{"compound": "Si-substituted Hf0.25Zr0.75O2 with the tetragonal P42/nmc structure and an Si cation fraction of 3.12%", "system": "stress-free, one quasi-random Zr24Hf7SiO64 cell", "method": "r²SCAN+rVV10", "average Bader charge of Si [e]": 3.30, "average Bader charge of Zr [e]": 2.70, "average Bader charge of Hf [e]": 2.74, "average Bader charge of O [e]": -1.36}